When a Ga atom (bonded to 4 O; 3.24 Å from the defect) at interstitial H (charge -1; as a hydroxyl; nearest metals In at 2.7 Å, In at 2.8 Å, Ga at 3.2 Å, In at 3.5 Å and Zn at 3.5 Å) in amorphous InGaZnO4 (cooled at 270 K/ps) is calculated with r²SCAN (remark: not checked against measurements; a learned potential made the glass; it may ionize in a larger cell; metals trap two of the electrons, and in HSE06 such forms are almost never as stable as charge +1; without the cell's charged background, about 0.2 eV higher per unit of positive charge; with the core hole its sign may differ), the initial-state ΔBE(Ga 1s) vs. the Ga mean in the defect-free film is -0.14 eV and the Ga 1s BE shift (initial state only, same atom, defective minus pristine) is -0.11 eV.
We ran r²SCAN+rVV10 on one Rh atom on free-standing pristine monolayer 1T-SnS2 (at the transition state for passing through) and found that its deformation energy, E_def, of the 2D sheet is 4.60 eV.
When gaseous Sn(iPr)(NMe2)⁻ (doublet, anion of: (dimethylamido)(isopropyl)tin) is calculated with ωB97X-D3(BJ), the Hirshfeld charge of the tin atom is -0.19 e, the net charge on the isopropyl ligand from Hirshfeld population analysis is -0.37 e, the net charge on the dimethylamino ligand from Hirshfeld population analysis is -0.43 e, the Hirshfeld atomic spin population of tin is 0.81, the Hirshfeld spin population on the isopropyl ligand is 0.09 and the dimethylamido ligand spin population from Hirshfeld analysis is 0.10.
When Ti migration by the vacancy mechanism in rutile SnO2 in P42/mnm (path: the lowest for long-range travel along one line, on Sn's site, paired with a vacancy of Sn, charge -4) is calculated with r²SCAN (remark: not checked against measurements), the lowest principal component of the activation elastic dipole tensor, transition state minus the orientation average of the ground state (positive if the crystal expands) is -11.3 eV, the second-largest eigenvalue of the migration dipole tensor P_sad − ⟨Pgs⟩, ground state averaged over its orientations, positive sign for dilation is -5.4 eV and the max. principal value of the migration dipole tensor, transition state minus orientational average of the ground state (> 0 for expansion) is 16.0 eV.
When one Kr atom in amorphous-phase Si₃N₄ (passing through a ring of 7 Si and 7 N at one periodic cell's bottleneck, centred 1.59 Å from the nearest atom of the undisturbed structure, closest contact 2.48 Å between Kr of the gas and N of the glass) is calculated with r²SCAN+rVV10 (remark: a learned potential made the glass; bonds of the glass change), the jump distance is 4.9 angstrom, the net displacement of the most displaced host atom in the barrier-crossing event is 0.7 angstrom, the diffusion barrier of that individual hop from its less stable site, with coarser settings is 1.72 eV and the activation energy for that single hop out of the deeper well (coarser computational settings) is 3.87 eV.
When MoO2Cl adsorbed on Mo(110) precovered with 16.9 Si per nm² (1.12 nm² cell) is calculated with RPBE//rev-vdW-DF2 (remark: the same calculation in rev-vdW-DF2 missed its lab check on clean surfaces), the Ead (negative = bound) is -2.40 eV.
When one He atom in SiO₂ (amorphous, densified) (passing through a ring of 8 Si and 8 O at one periodic cell's bottleneck, centred 1.93 Å from the nearest atom of the undisturbed structure, closest contact 2.23 Å between He of the gas and O of the glass) is calculated with PBE0-D3(BJ) on r²SCAN+rVV10 geometries (remark: not checked against measurements; the glass is a bond-switching model), the permeation barrier (highest point on the lowest-barrier path through the glass, relative to the free gas) is 0.48 eV and the activation energy for diffusion, from the most stable site to the top of the easiest path through the glass is 0.50 eV.
When the gas-phase reaction Zr(NMe2)3(acac) → Zr(NMe2)3 + acac (acac: acetylacetonato) is calculated with r²SCAN-D4//PBE0-D3(BJ) (remark: not checked against measurements), the BDE at 298 K is 489.6 kJ mol⁻¹.
We ran ωB97M-V//ωB97X-D3(BJ) on gaseous Y(vinyl)Cl (name: chloro(vinyl)yttrium) (remark: not checked against measurements) and found that its adiabatic electron affinity (rearranged anion) is 0.98 eV.
When C on O's site in beta-Ga2O3 in C2/m (on the O site with 4 Ga neighbours at a mean 2.01 Å, net spin 1 μB at charge -1 and 0 μB at charge -2, in a metastable form at charge -1) is calculated with r²SCAN, the configuration coordinate displacement ΔQ for the -1/-2 transition is 2.15 amu^½ Å and the largest atomic displacement between the -1 and -2 charge states is 0.12 angstrom.
We ran ωB97M-V//r²SCAN+rVV10 on MoO2Cl2 adsorbed on a full inhibitor layer of chlorotrimethylsilane (bound by SiMe3Cl + H* → SiC3H9* + HCl; 2.7 per nm²), less one molecule per cell, on a-Al₂O₃ slab with 7.2 surface OH per nm² (in-plane cell area 1.11 nm²) (remark: not checked against measurements; one patch of a glass that a learned potential made; the slab has a lower form) and found that its adsorption energy for molecular (undissociated) adsorption, negative if favorable is -1.18 eV.
When a slab model of the monoclinic HfO₂ (001) surface (P21/c, free-standing, 4 cation layers) (unpassivated) is calculated with r²SCAN+rVV10 (remark: not checked against measurements), the avg. bond length (cation layer no. 1 from the surface, top/bottom avg.) is 2.050 angstrom and the avg. bond length (cation layer no. 2 from the surface, top/bottom avg.) is 2.106 angstrom.
When the gas-phase oxidative addition Ru(acac)2(CO) + NH3 → RuH(acac)2(NH2)(CO) (acac: acetylacetonate) is calculated with ωB97M-V//ωB97X-D3(BJ) (remark: this method missed its lab check on transition metals' reaction enthalpies; a species has a lower, rearranged form; the path may end in a higher isomer of the product), the ΔH_rxn at 298 K is 135.5 kJ mol⁻¹, the ΔG_rxn (100 °C, 1 bar) is 196.2 kJ mol⁻¹, the ΔG_rxn (200 °C, 1 bar) is 212.5 kJ mol⁻¹, the ΔG_rxn (300 °C, 1 bar) is 228.6 kJ mol⁻¹ and the ΔG_rxn (400 °C, 1 bar) is 244.6 kJ mol⁻¹.
When the etch step (*Si)2(*SiCl)GeCl → the surface without it + GeCl2(g) (GeCl2 leaving, with its neighbour's Cl) on Si₀.₅Ge₀.₅(100)-(2×1) with one Cl per dimer atom (one Ge at the site coordinated before the step to Cl at 2.16 Å and Si at 2.40, 2.41 and 2.46 Å, 1.22 nm² simulation cell) is calculated with HSE06-D3(BJ)//r²SCAN+rVV10 (remark: r2SCAN+rVV10 missed its lab check on barriers; for the first to leave a perfect terrace; one random arrangement of the alloy; other bonds change too; the products lie above the transition state; the saddle covers only part of the step; the saddle may be that of another motion), the Ea is 4.18 eV and the overall barrier height with desorption, max(Ej − Ei) for state j after state i is 4.82 eV.
We ran r²SCAN with semicore states on an O atom (bonded to 3 In and 1 Zn at 1.96 to 2.47 Å) in amorphous In-Ga-Zn oxide (In:Ga:Zn = 3:1:2) (defect-free, quenched sample 7) (remark: such values missed their lab check; a learned potential made the glass) and found that its ¹⁷O C_Q is 3.42 MHz.
When the encounter complex of IrCl₃ and SiH₂ preceding the gas-phase insertion that yields Ir(SiH₂Cl)Cl₂ (triplet electronic state) is calculated with ωB97X-D3(BJ), the ΔS with respect to the free reactants at 298 K and 1 bar is -150.6 J/(mol K), the bond length d_Cl–Si of the additional bond between the two reacting species is 3.15 angstrom, the MBO(Cl–Si) for the additional bond between reactants 1 and 2 is 0.12, the net Hirshfeld charge on the first reactant moiety is -0.35 e and the spin density summed over the first reactant's atoms is 1.90.